Calculations on orthorhombic YMnAl in Pnma, orthorhombic with r2SCAN meta-GGA yield an electrons per atom (filled shells, Y 4d) of 2.1, a band centre from the Fermi level (filled shells, Y 4d) of -1.80 eV, an electrons per atom (filled shells, Mn 3d) of 5.5, a band centre from the Fermi level (filled shells, Mn 3d) of -3.32 eV, an electrons per atom (filled shells, Al 3p) of 2.8 and a band centre from the Fermi level (filled shells, Al 3p) of -1.89 eV.

With r2SCAN+U, we obtain for trigonal Cs3Tl2NpF9 in P-3m1, trigonal an electrons per atom (filled shells, Cs 5p) of 5.9, a band centre from the valence band top (filled shells, Cs 5p) of -7.74 eV, an electrons per atom (filled shells, Tl 6s) of 1.8, a band centre from the valence band top (filled shells, Tl 6s) of -2.69 eV, an electrons per atom (filled shells, Tl 6p) of 0.5 and a band centre from the valence band top (filled shells, Tl 6p) of -3.70 eV.

With r2SCAN meta-GGA, we obtain for monoclinic Zr5Ir in C2/m, monoclinic an electrons per atom (filled shells, Zr 4d) of 3.1, a band centre from the Fermi level (filled shells, Zr 4d) of -1.63 eV, an electrons per atom (filled shells, Ir 5d) of 8.0 and a band centre from the Fermi level (filled shells, Ir 5d) of -3.30 eV.

With r2SCAN+rVV10, we obtain for LaCuPCl in R-3m an electrons per atom (filled shells, La 5d) of 1.9, an electrons per atom (filled shells, La 4f) of 0.2, a band centre from the valence band top (filled shells, La 4f) of -2.19 eV, an electrons per atom (filled shells, Cu 3d) of 9.7, a band centre from the valence band top (filled shells, Cu 3d) of -2.55 eV and an electrons per atom (filled shells, P 3p) of 4.0.

Calculations on tetragonal ordered Hf0.5Zr0.5Rh2Zn in P4/mmm, tetragonal with r2SCAN meta-GGA yield an electrons per atom (filled shells, Zn 3d) of 10 and a band centre from the Fermi level (filled shells, Zn 3d) of -7.34 eV.

Calculations on rhombohedral BiSb3Te6 in R3m, rhombohedral with r2SCAN+rVV10 yield an electrons per atom (filled shells, Bi 6s) of 2.0, a band centre from the valence band top (filled shells, Bi 6s) of -11.16 eV, an electrons per atom (filled shells, Bi 6p) of 2.6, an electrons per atom (filled shells, Sb 5s) of 1.9, a band centre from the valence band top (filled shells, Sb 5s) of -9.10 eV and an electrons per atom (filled shells, Sb 5p) of 2.7.

Calculations on orthorhombic Ba3Pt4Sn4 in Immm, orthorhombic with r2SCAN meta-GGA yield an electrons per atom (filled shells, Sn 5p) of 3.1 and a band centre from the Fermi level (filled shells, Sn 5p) of -2.72 eV.

Calculations on monoclinic LaRhZn3 in P2_1/m, monoclinic with r2SCAN meta-GGA yield an electrons per atom (filled shells, La 5d) of 2.8, a band centre from the Fermi level (filled shells, La 5d) of -2.54 eV, an electrons per atom (filled shells, La 4f) of 0.2, a band centre from the Fermi level (filled shells, La 4f) of -1.68 eV, an electrons per atom (filled shells, Rh 4d) of 8.6 and a band centre from the Fermi level (filled shells, Rh 4d) of -2.19 eV.

Calculations on orthorhombic WMo5 in Cmmm, orthorhombic with r2SCAN meta-GGA yield an electrons per atom (filled shells, W 5d) of 4.8, a band centre from the Fermi level (filled shells, W 5d) of -3.08 eV, an electrons per atom (filled shells, Mo 4d) of 5.2 and a band centre from the Fermi level (filled shells, Mo 4d) of -2.99 eV.

With r2SCAN meta-GGA, we obtain for tetragonal Ca3InGa2 in P4/mmm, tetragonal an electrons per atom (filled shells, Ga 4p) of 2.7 and a band centre from the Fermi level (filled shells, Ga 4p) of -1.47 eV.

Calculations on tetragonal Hf2FeCo2IrAl2 in P-4m2, tetragonal with r2SCAN meta-GGA yield an electrons per atom (filled shells, Ir 5d) of 8.0, a band centre from the Fermi level (filled shells, Ir 5d) of -3.34 eV, an electrons per atom (filled shells, Al 3p) of 2.4 and a band centre from the Fermi level (filled shells, Al 3p) of -3.38 eV.

Calculations on hexagonal MgTi4AlN2 in P-6m2, hexagonal with r2SCAN meta-GGA yield an electrons per atom (filled shells, Ti 3d) of 2.8, a band centre from the Fermi level (filled shells, Ti 3d) of -2.29 eV, an electrons per atom (filled shells, Al 3p) of 2.4, a band centre from the Fermi level (filled shells, Al 3p) of -2.92 eV, an electrons per atom (filled shells, N 2p) of 4.1 and a band centre from the Fermi level (filled shells, N 2p) of -5.55 eV.